DFT results

Compound & Theory & Result \\
\hline
In0.4375Al0.5625As0.8125P0.1875/InP heterojunction on InP(001) & HSE06+SOC & conduction band discontinuity ΔE_c (positive if higher in InP) -0.374 eV; valence band discontinuity ΔE_v (positive if higher in In0.4375Al0.5625As0.8125P0.1875) 0.130 eV; theoretical band gap of In0.4375Al0.5625As0.8125P0.1875 1.629 eV; theoretical band gap of InP 1.384 eV \\
MgS/Zn0.625Cd0.375S0.625Se0.375 on GaAs(001) & HSE06+SOC & conduction band discontinuity ΔE_c (positive if higher in Zn0.625Cd0.375S0.625Se0.375) -0.952 eV; valence band discontinuity ΔE_v (positive if higher in MgS) -1.269 eV; theoretical band gap of MgS 4.534 eV; theoretical band gap of Zn0.625Cd0.375S0.625Se0.375 2.313 eV \\